Computed values

Q: What does r2SCAN+rVV10 shifted to the HSE06 gap give for Rb3Y3NbS8 (space group R-3m)?
A: The refractive index at 589 nm (E ⊥ c) is 2.37 and the refractive index for 589 nm light polarised parallel to the c-axis is 2.17.

Task: estimate the r2SCAN+rVV10 shifted to the HSE06 gap result for C18H28N2O2 (space group P-1).
Answer: refractive index at 589 nm at 43° to the c axis 1.59, refractive index at 589 nm in a direction 37° from the b axis 1.77 and refractive index at 589 nm for light polarized at 36° to a 1.79

Q: What does r2SCAN shifted to the HSE06 gap give for wolframite-type NbInO4?
A: The b-axis refractive index at 589 nm is 2.14, the refractive index at 589 nm at 27° to the c axis is 2.21 and the refractive index at 589 nm for light polarized at 28° to a is 2.23.

Task: estimate the r2SCAN+rVV10 shifted to the HSE06 gap result for Gd2NBr3 (space group P-1).
Answer: refractive index at 589 nm in a direction 42° from the b axis 2.10, refractive index at 589 nm for light polarized at 47° to a 2.12 and refractive index at 589 nm at 43° to the c axis 2.15

Task: estimate the r2SCAN+rVV10 shifted to the HSE06 gap result for ordered Hg0.5Zn0.5S (space group Pnma).
Answer: na(589 nm) 2.85, b-axis refractive index at 589 nm 3.01 and refractive index for 589 nm light polarised parallel to the c-axis 2.59

Q: What does r2SCAN shifted to the HSE06 gap give for CsCoHfS3 (space group P21/m)?
A: The na(589 nm) is 2.38, the refractive index at 589 nm normal to the ab plane is 2.54 and the b-axis refractive index at 589 nm is 2.96.

Q: What does r2SCAN shifted to the HSE06 gap + SOC give for Pb2SrI6 (space group C2/m)?
A: The refractive index at 589 nm at 37° to the c axis is 2.47, the refractive index at 589 nm for light polarized at 46° to a is 2.55 and the b-axis refractive index at 589 nm is 2.61.

Task: estimate the r2SCAN+U+rVV10 shifted to the HSE06 gap result for FeAgRbBr5 (space group C2/c).
Answer: refractive index for 589 nm light polarised parallel to the c-axis 1.80, refractive index at 589 nm for light polarized at 25° to a 1.98 and refractive index at 589 nm in a direction 13° from the b axis 2.18